DFT results

r2SCAN meta-GGA gives Mo on Ga's site in β-Ga2O3 in C2/m (tetrahedral Ga site, charge +1, 2 unpaired electrons) an on-site spring constant k_min of molybdenum in the most compliant direction of 17.9 eV/Å², a middle eigenvalue of the on-site force-constant matrix of Mo of 26.5 eV/Å² and an on-site force constant of Mo along the stiffest direction of 36.5 eV/Å².